Formula & Symmetry & Method & Mean distance from Cu to its 3 nearest neighbours [Å] & Mean distance from Au to its 3 nearest neighbours [Å] \\
\hline
monoclinic Ba2CuAuAs2 & No. 12 & r2SCAN & 2.499 & 2.649 \\